α-Ga2O3 (R-3c), (0001) surface, 6.7 Å film | rev-vdW-DF2 | IP 7.46 eV
Zn4SSe2Te (P3m1), (11-20) surface, 8.2 Å film | DFT-PBE | IP 5.57 eV
tetragonal Ga2AlPAs2 (100) (I-4m2), d_slab = 4.0 Å | HSE06@PBE | IP 5.85 eV
Hg6Si2O7, sheet | PBE+D3(BJ) | IP 5.52 eV
MgZnO2 (C2/m), (010) surface, 6.1 Å film | DFT-PBE | IP 4.96 eV
SnHfO3, two-dimensional (2D) nanosheet | PBEsol+SOC | IP 5.51 eV
monoclinic Ba2BiTaO6 (010), d_slab = 9.1 Å | DFT-PBE | IP 4.47 eV
rhombohedral Al2PAs (11-20) (R3m), d_slab = 13.8 Å | HSE06@PBE | IP 5.90 eV
rutile GeO2 (101), d_slab = 9.6 Å | DFT-PBEsol | IP 7.49 eV
orthorhombic MoSSe (Pnma), two-dimensional (2D) nanosheet, 1-layer slab | HSE06@PBE | IP 5.67 eV
cassiterite (SnO2), (001) slab, d_slab = 6.4 Å | vdW-DF-cx | IP 6.71 eV; vs lab value: SnO2 (P42/mnm): ionisation energy = 8.6 eV
Cd2V2O7 (C2/m), (110) surface, 16.6 Å film | B3LYP | IP 8.34 eV
ZrS2, neutral zirconium monovacancy (VZr) in a sheet, 36-atom supercell | DFT (LDA) | IP 6.48 eV
rhombohedral InAl2BSb4 (11-20) (R3m), d_slab = 8.4 Å | DFT (LDA) | IP 4.88 eV
wurtzite GaP (10-10) (P63mc), d_slab = 10.1 Å | DFT-PBE | IP 5.26 eV; vs lab value: GaP (F-43m): ionisation energy = 6.01 eV
GeSb2Te4, two-dimensional (2D) nanosheet | BLYP (remark: doubtful) | IP 4.20 eV
InP (110), d_slab = 14.5 Å | DFT (r2SCAN) | IP 5.41 eV; vs lab value: ionisation energy = 5.69 eV ((110) face, photothreshold)
HfSnS4, two-dimensional (2D) nanosheet | RPBE | IP 6.59 eV
rhombohedral LiInO2 (11-20) (R-3m), d_slab = 4.8 Å | DFT (LDA) | IP 5.42 eV
rhombohedral InGaO3 (11-20) (R3c), d_slab = 10.5 Å | HSE06@PBE | IP 8.31 eV
diamond (C), (111) slab, H-passivated thin film, t = 8.2 Å | DFT-PBEsol | IP 3.67 eV
orthorhombic ZnBi (001) (Pbca), d_slab = 8.3 Å | DFT (LDA) | IP 4.34 eV
trigonal InGaAlP3 (11-20) (P3m1), d_slab = 5.9 Å | PBE+D3 | IP 5.47 eV
CaFCl (P63/mmc), (11-20) surface, 5.9 Å film | DFT (r2SCAN) | IP 6.92 eV
1T-SnSSe, two-dimensional (2D) nanosheet, N = 5 layers | r2SCAN+D3(BJ) (remark: doubtful) | IP 5.54 eV
ilmenite-type ZnSnO3 (0001) (R-3), d_slab = 4.8 Å | DFT-PBE | IP 6.71 eV
tetragonal GaPO4 (100) (I-4), d_slab = 7.4 Å | DFT-PBEsol | IP 8.58 eV
monoclinic Sn4S7Se (Cm), two-dimensional (2D) nanosheet, 1-layer slab | PBE+D3 (remark: doubtful) | IP 6.66 eV
WMoO6 (Pm), sheet, 2 layers | DFT-PBE (remark: doubtful) | IP 7.57 eV
tetragonal Na2BrCl (110) (P4/mmm), d_slab = 8.7 Å | PBE+D3 | IP 6.69 eV
BN, thin (110)-oriented layer, approximately 9 Å thick | DFT-PBE | IP 6.65 eV
B3NP2 (Imm2), (100) surface, 9.0 Å film | HSE06@PBE | IP 6.13 eV